Calculated properties

* rhombohedral ordered Si0.2Ge0.8 (R-3m), ε_biax = +1% in the (11-20) plane: hybrid DFT (HSE06) average volume per atom 22.6 Å³ per atom
* tetragonal Ti5WRu4 (P4/mmm): DFT (r2SCAN) average volume per atom 14.8 Å³ per atom
* tetragonal ordered Al0.8Ga0.2As (I-4): GFN1-xTB (tight binding) average volume per atom 22.1 Å³ per atom
* rhombohedral In4As3 (R-3m), at 4 GPa: DFT (PBEsol) average volume per atom 22.4 Å³ per atom
* orthorhombic Ti2Rh3 (Immm): DFT (r2SCAN) average volume per atom 14.7 Å³ per atom
* tetragonal Ca3BeN2O (P4/mmm): LAK average volume per atom 14.6 Å³ per atom
* tetragonal BaAgAl3 (I4mm): DFT (PBEsol) average volume per atom 22.8 Å³ per atom
* Zr2Mo3WO16 (P1), -0.5% biaxial strain in the (001) plane: PET-OMAD-S (machine-learned potential) average volume per atom 12.8 Å³ per atom
* Cs3RhCl6 (R-3): DFT (PBEsol) average volume per atom 32.7 Å³ per atom
* VCu2Ge (I4/mmm): PET-OMat-S (machine-learned potential) average volume per atom 13.5 Å³ per atom
* orthorhombic ordered Cs0.2Na0.8Cl (Immm): DFT (PBEsol) average volume per atom 26.4 Å³ per atom
* Ta2AlSe2 (R-3m): rev-vdW-DF2 average volume per atom 19.7 Å³ per atom